Simulation summary

We ran r2SCAN meta-GGA on vacancy-mediated tungsten diffusion in Ni₂Al₃ (P3̄m1) (on the Ni sublattice, in a pair with one Ni vacancy) (remark: this method missed its lab check; an upper bound) and found that its E_a for diffusion at constant c_v is 1.66 eV.
When V_Si close to the interface of Si grown pseudomorphically on Si₀.₇₅Ge₀.₂₅(001) (depth 7.4 Å in Si (interface 1), site coordinated by 4 Si) is calculated with HSE06 hybrid DFT (remark: one site in one model), the net spin moment of the cell at charge -1 is 1 μB, the nearest Si–Si spacing across the vacancy for q = -1 is 2.80 angstrom and the highest Hirshfeld atomic spin density, on Si, q = -1 is 0.26 μB.
When the (V_O–W_Hf) defect complex in monoclinic HfO₂ (P2₁/c) (charge +2, spin 1, on the O site with 3 Hf at a mean 2.08 Å, about C1 symmetry, nucleus: Hf with 7 O at 2.04 to 2.23 Å, 3.37 Å from the atom with the most spin) is calculated with r2SCAN on HSE06 geometries (remark: hardly checked against measurements for such a metal; the isotropic part lacks core polarization), the isotropic hyperfine coupling constant of ¹⁷⁷Hf is 13.8 MHz and the dipolar ¹⁷⁷Hf hyperfine coupling constant T (A∥ = a_iso + 2T) is 0.40 MHz.
When Al on Zr's site next to Y on Zr's site in HfZrO4 (Pc) (polar orthorhombic phase, Hf and Zr in alternate (001) planes, charge -1, spin 1/2, about C1 symmetry, nucleus: O with 1 Al at 2.00 Å, 1 Zr at 2.06 Å and 1 Hf at 2.17 Å, 2.3 Å from the atom with the most spin) is calculated with r2SCAN on HSE06 geometries (remark: this charge is never the stable one), the quadrupolar coupling constant χ of oxygen-17 is -3.21 MHz and the net spin within the atom's Voronoi cell is 0.253 electrons.
We ran rev-vdW-DF2 on subsurface interstitial S under the W(110) surface (1.8 S atoms/nm², most stable site 2.15 to 4.3 Å deep) (remark: this method missed its lab check on pure metals; metastable, as a structure with a displaced host atom lies over 1 eV lower) and found that its absorption energy (S referenced to gas-phase H₂S − H₂, negative = exothermic) is 6.08 eV and its ΔE vs. S(ads) is 9.23 eV.
We ran r2SCAN meta-GGA on Nb_Ti in Ti₃SiC₂ (P6₃/mmc) (energetically preferred site among the inequivalent ones) and found that its net Bader charge of niobium is 1.82 e, its Nb magnetic moment is 0 μB, its V_rel is 2.2 Å^3 and its minimum Nb-C distance is 2.21 angstrom.
When the wet-chemical oxidation of the germanium–silicon bond in GeH₂F–SiH₃ (SiGe cluster model) by aqueous peracetic acid (stepwise oxidation mechanism, 3 additional explicit waters, etchant concentration 1 mol/L) is calculated with PBE0-D3(BJ)/SMD//B3LYP-D4 (remark: this method missed its lab check; the change with temperature is unreliable; ωB97M-V's barriers for Ge and SiGe are far above those from measured etch rates), the log10 of the pseudo-first-order Eyring rate constant per bond in s⁻¹ at 80 °C and 1 mol/L etchant is -1.2.
We ran DFT (PBEsol) on F atom adsorption on the (110) surface of NiAl (Pm3̄m) (F bound to 2 terrace Al midway between steps, F–F spacing 9.9 Å parallel to the steps, which run along [11̄1] between 10.5 Å terraces on non-reconstructed vicinal (5 4 1̄)) (remark: converged only to about 0.04 eV) and found that its ΔΦ relative to the clean surface is 0.05 eV.
When the reaction Cl(surface) + HF(g) → F(surface) + HCl(g) on Ge(100)(2×1)-Cl (one Cl atop each dimer atom) with 3.1 F per nm² substituted for Cl (surface unit cell of 1.28 nm²) is calculated with RPBE//r2SCAN+rVV10 (remark: r2SCAN+rVV10 missed its lab check on metals), the average ΔE of reaction over the coverage range from zero to the present coverage is 0.24 eV and the mean energy of reaction for raising the coverage from 1.6 per nm² to this value is 0.24 eV.
When the removal of one surface atom as SiH4(g) on H/4H-SiC(112̄0) at 22.4 H per nm², starting from the bare surface (surface unit cell of 1.07 nm²) is calculated with HSE06//r2SCAN+rVV10 (remark: not checked against measurements; a rebuilt layer, which a real surface needn't reach; an upper bound), the energy required for removal at the least strongly held site found, any ligands being taken from the surface is 3.84 eV.
We ran r2SCAN meta-GGA on an O atom (neighbours Ga at 1.91 Å (which has 4 O), In at 2.15 Å (4 O), In at 2.23 Å (6 O), In at 2.30 Å (5 O); 2.61 Å from the defect) at an O vacancy with one H 2.6 Å away (charge -1; as H on metal; the missing O was bonded to 3 In and 1 Ga; the metals nearest to the vacant site are In at 1.7 Å, Ga at 2.2 Å, In at 2.2 Å, Ga at 2.5 Å and Ga at 3.5 Å) in amorphous In-Ga-O with In:Ga = 2:1 (remark: not checked against measurements; a learned potential made the glass; metals trap two of the electrons, and in HSE06 such forms are almost never as stable as charge +1; without the cell's charged background, about 0.2 eV higher per unit of positive charge; with the core hole its sign may differ) and found that its initial-state O 1s core-level binding energy shift relative to the O average in the defect-free film is 0.45 eV and its initial-state O 1s core-level binding energy shift relative to the same atom in the defect-free structure is 0.67 eV.
We ran LC-ωPBE-D3(BJ)/SMD//B3LYP-D4 on the aqueous Ge(SiH₃)₃-SiH₃ + NH₂O⁻ reaction (Ge–Si cleavage, SiGe cluster model) (direct mechanism with no adduct intermediate, 3 additional explicit waters, etchant concentration 1 mol/L) (remark: this method missed its lab check; the change with temperature is unreliable; rough, as its top isn't a saddle; ωB97M-V's barriers for Ge and SiGe are far above those from measured etch rates) and found that its log10 of the pseudo-first-order Eyring rate constant per bond in s⁻¹ at 80 °C and 1 mol/L etchant is -12.3.
When the H₃O⁺-assisted aqueous hydrolysis of the Sn-O bond in the Sn silicate cluster SnF₃-OSi(OH)₃ (3 additional explicit water molecules, 1 M etchant, hydrolysis) is calculated with PBE0-D3(BJ)/SMD//B3LYP-D4 (remark: this method missed its lab check; the metal has fewer neighbors than in many solids, so may react far more easily than its film; the metal may hold too few waters; ωB97M-V's barriers on metals are below measured ones; forms with a further bridge, which can be much lower, were left out), the effective activation Gibbs energy at 25 °C (maximum rise above the lowest preceding minimum, reactants included) is 58.4 kJ/mol and the log10 of the pseudo-first-order Eyring rate constant per bond in s⁻¹ at 25 °C and 1 mol/L etchant is 2.6.
When 4H-SiC (P63mc) with V on 2.78% of the Si sites (1.3×10²¹ cm⁻³) (periodic array of neutral dopants, site beside 4 C (quasi-cubic), at the undoped r2SCAN lattice, site symmetry m, no spin-orbit coupling) is calculated with TASK on r2SCAN geometries (remark: not checked against measurements; another form is close in energy, and other methods may prefer it; one dopant per cell can't show mixed charge states), the number of free charge carriers in the host bands per impurity atom is 0.00.
When the (N_O–N_O) defect complex in rutile SnO₂ (P4₂/mnm) (charge +2, spin 1, about C1 symmetry, nucleus: O with 3 Sn at 2.06 Å, 3.61 Å from the atom with the most spin) is calculated with r2SCAN on HSE06 geometries, the quadrupolar coupling constant χ of oxygen-17 is 6.30 MHz and the net spin within the atom's Voronoi cell is 0.035 electrons.
When Zn_Cu in Cu₂O (Pn3̄m) (charge -1, atom: O with 3 Cu at 1.83 to 1.88 Å and 1 Zn at 1.98 Å, 2.0 Å from the defect) is calculated with PBEsol ΔSCF on r2SCAN geometries (remark: such values missed their lab check; less sure, as charge may have moved towards the hole), the E_B(O 1s) − E_B(O 1s, perfect crystal) is -1.00 eV.
When the gas-phase dissociative ionization e⁻ + PtHMe(cod) → PtH(cod)⁺ + CH3 + 2 e⁻ (cod: 1,5-cyclooctadiene) is calculated with r2SCAN-D4//ωB97X-D3(BJ) (remark: not checked against measurements), the thermodynamic threshold (T = 0 K) is 9.06 eV.
When a regular O atom near the interface of amorphous SiO2 on rutile SnO2(101) (3.7 Å into the amorphous SiO2 from interface 1, total charge +1, reaction: O-H → H on another O, sought towards the channel's middle) is calculated with r2SCAN + harmonic transition-state theory (remark: one path at one site in one model; a higher saddle may be missing; the reactants have a lower arrangement; only H's modes are counted; no tunnelling; not checked against measurements), the forward-rate isotope ratio, H over D, at T = 125 °C is 1.6 and the forward-rate isotope ratio, H over D, at T = 400 °C is 1.5.
We ran HSE06 hybrid DFT on Fe_Al in InAlP₂ (P4̄m2) (remark: this method missed its lab check on levels) and found that its ZPL energy for electron capture by the 0 charge state is 1.53 eV, its reorganization energy for electron capture by the q = 0 defect is 0.15 eV, its mean phonon energy ħω for electron capture at q = 0 is 39 meV, its lower limit of the Huang-Rhys parameter for electron capture at q = 0 is 3.7, its classical electron capture barrier for charge state 0 is 3.23 eV and its PL peak position for radiative electron capture by the 0 charge state is 1.38 eV.
When gaseous Si(NMe2)2(NEtMe) (name: bis(dimethylamido)(ethylmethylamido)silicon) is calculated with G0W0@ωB97X-D3(BJ)//ωB97X-D3(BJ) (remark: not checked against measurements), the ionisation energy of occupied level 1, counted from the highest, degenerate levels grouped is 6.5 eV, the ionisation energy of occupied level 2, counted from the highest, degenerate levels grouped is 8.3 eV, the ionisation energy of occupied level 3, counted from the highest, degenerate levels grouped is 8.6 eV, the ionisation energy of occupied level 4, counted from the highest, degenerate levels grouped is 8.8 eV, the ionisation energy of occupied level 5, counted from the highest, degenerate levels grouped is 9.5 eV and the ionisation energy of occupied level 6, counted from the highest, degenerate levels grouped is 11.9 eV.
We ran DFT (PBEsol) on the band of the Si-H stretch of SiH2 bonded to two O (the higher in wavenumber of 2 such; one mode per cell) at the reacting site after the step O-H* + O-SiH2(NHtBu)* → (O)2SiH2* + tBuNH2 (earlier: SiH2(NHtBu)2 binds at O-H and loses NHtBu as tBuNH2) on amorphous InGaZnO4 with 6.9 OH per nm² (1.2 nm² cell) (remark: not checked against measurements; one small patch, and a learned potential made the glass; the product may have lower forms; rough, from few k-points) and found that its integrated IR absorption intensity per cell, summed over both in-plane polarisations is 4.2 km/mol.
We ran r2SCAN meta-GGA on a Si dangling bond (backed by two Si and one Ge, a centre of the Pb family) near the interface of SiO2 on Si0.5Ge0.5(001) strained to Si (0.9 Å into the Si0.5Ge0.5 from interface 1, total charge 0, reaction: Si-F + H2O → Si-OH + HF) (remark: one path at one site in one model; not checked against measurements) and found that its reverse activation energy is 0.94 eV.
We ran one-shot HSE06 on r2SCAN+rVV10 orbitals and geometries on a free-standing (111) film of 6 cation layers cut from polar orthorhombic (Pca21) HfO2 (polar axis c, 1×2 cell, with 2 × (OH⁻ added on the positive face and H⁺ added on the negative face), doped with 1 Si for Hf per 90 Å² cell, dopants in the outermost cation layer at the polarization's negative face) (remark: not checked against measurements; sensitive to the arrangement of H; the k-mesh can miss a band edge) and found that its surface ionization energy at the positive end of the polarization is 7.20 eV, its ionization energy of the negative polar surface is 7.13 eV, its electron affinity (positive polarization face) is 1.51 eV, its electron affinity χ of the negatively poled surface is 1.45 eV and its calculated energy gap (counting any surface states) is 5.68 eV.
When the etch step (*Si)SiCl3 + Cl(g) → *Si• + SiCl4(g) (Cl• breaking the last Si-Si back bond; once the site has reacted with 2 HCl) on (2×1)-reconstructed Si(100) carrying one H on every dimer atom (surface unit cell of 1.18 nm²) is calculated with transition-state theory on r2SCAN+rVV10 (remark: this method missed its lab check on barriers; a barrierless path may exist; semilocal DFT tends to lower or remove radicals' barriers; the path was followed in a higher electronic state), the common logarithm of the elementary-step rate constant in s⁻¹ at 25 °C, referenced to the adsorbed state is 7.8, the common logarithm of the elementary-step rate constant in s⁻¹ at 250 °C, referenced to the adsorbed state is 9.7 and the common logarithm of the elementary-step rate constant in s⁻¹ at 600 °C, referenced to the adsorbed state is 10.7.